First-principles data

Task: estimate the MACE-MPA-0 (machine-learned potential) result for TlNaCsPO$_4$ (I$\bar{4}$).
Answer: E$_f$ -2.03 eV atom⁻¹

Q: What does DFT-PBEsol give for V$_4$C$_2$InSn (P$\bar{6}$m2)?
A: The E$_f$ is -0.43 eV atom⁻¹.

Task: estimate the revTPSS result for TiNbSn2As2 (P4mm) (remark: doubtful: it includes the strain energy of another functional's geometry).
Answer: E$_f$ -0.30 eV atom⁻¹

Q: What does PET-OMat-S (machine-learned potential) give for Cr4IrRhSi2 (P-4m2)?
A: The E$_f$ is -0.30 eV atom⁻¹.

Task: estimate the PET-OMat-S (machine-learned potential) result for Zn$_4$Pd$_4$ScYSr$_2$ (C2/m).
Answer: E$_f$ -0.64 eV atom⁻¹

Q: What does hybrid DFT (HSE06) give for In$_4$AgTa$_5$ (P4/mmm) (remark: doubtful: it includes the strain energy of another functional's geometry)?
A: The E$_f$ is 0.19 eV atom⁻¹.

Task: estimate the SevenNet-l3i5 (machine-learned potential) result for Al$_8$Ga$_4$AuPtY$_2$ (I4/mmm).
Answer: E$_f$ -0.54 eV atom⁻¹

Task: estimate the PET-OMAD-S (machine-learned potential) result for B5AlP5As (P3m1).
Answer: E$_f$ -0.25 eV atom⁻¹

Task: estimate the DFT (r2SCAN) result for Cu$_2$Pt$_9$Fe (P4/mmm) (remark: doubtful: it includes the strain energy of another functional's geometry).
Answer: E$_f$ -0.18 eV atom⁻¹

Q: What does DFT (r2SCAN) give for Zr2SnS4Te2 (Cm) (remark: doubtful: it includes the strain energy of another functional's geometry)?
A: The E$_f$ is -1.10 eV atom⁻¹.

Task: estimate the RPA@r2SCAN result for SnFeSi$_2$ (Cmcm).
Answer: E$_f$ 0.09 eV atom⁻¹

Q: What does DFT-PBEsol give for MnMg$_5$S$_6$ (C2/m)?
A: The E$_f$ is -1.31 eV atom⁻¹.